formula & system & theory & remark & result \\
\hline
near-interface hydrogen interstitial in a-HfO₂/ML-WS₂ & 0.4 Å from interface 1 on the monolayer WS₂ side, q = +1: bonded to 1 O, q = -1: bonded to 1 Hf & HSE06+D3(BJ) & one site in one model & net spin polarization N↑ − N↓ in charge state +1 0.00 Bohr magnetons; d_min of the H atom (bond to O, q = +1) 0.960 Å; q_IAO(H), charge state +1 0.38 e \\
Al₂O₃ layer on the 4H-SiC(0001) surface & O vacancy (charge -1; spin moment 1 μB; 1.8 Å into the amorphous Al2O3 from the interface at the C face (000-1) of 4H-SiC; nearest its centre are Al at 1.2 Å, Al at 1.8 Å and Al at 2.0 Å) in a stack & PBEsol on HSE06 geometries & atoms' shifts narrowly missed their lab check; one small model of the interface & initial-state O 1s XPS shift produced by the defect at a single atomic site 2.7 Å from its center -0.25 eV; initial-state O 1s XPS shift produced by the defect at a single atomic site 2.9 Å from its center -0.58 eV; initial-state C 1s XPS shift produced by the defect at a single atomic site 2.9 Å from its center -0.43 eV; initial-state Al 2p XPS shift produced by the defect at a single atomic site 3.0 Å from its center -0.23 eV; initial-state O 1s XPS shift produced by the defect at a single atomic site 3.1 Å from its center -0.50 eV; initial-state Al 2p XPS shift produced by the defect at a single atomic site 3.1 Å from its center -0.33 eV \\